Simulation summary

HSE06 + SOC run on AgBaLaSTe₂ (space group Cmcm, #63), holes finished: Seebeck coefficient α for a doping density of 1e+18/cm³ at 600 K = 591 μV K⁻¹, Seebeck coefficient α for a doping density of 1e+19/cm³ at 600 K = 394 μV K⁻¹, Seebeck coefficient α for a doping density of 1e+20/cm³ at 600 K = 204 μV K⁻¹, Seebeck coefficient α for a doping density of 1e+21/cm³ at 600 K = 71 μV K⁻¹